Calculated properties

BiNbC$_2$ (No. 186), under an applied pressure of 1 GPa by LDA (remark: doubtful: the gap is so narrow that the bands may be inverted) => electron effective mass 0.46 m_e
W$_2$Mo$_2$S$_7$Se (No. 6), (001)-plane biaxial strain: -1% by PBE+D3(BJ) (remark: doubtful) => electron effective mass 0.62 m_e
ScInAlGaO6 (R3), -1.5% biaxial strain in the (0001) plane by GGA-PBEsol => electron effective mass 0.35 m_e
2H-lead iodide, (0001)-plane biaxial strain: -2.4% by MS2 => electron effective mass 0.33 m_e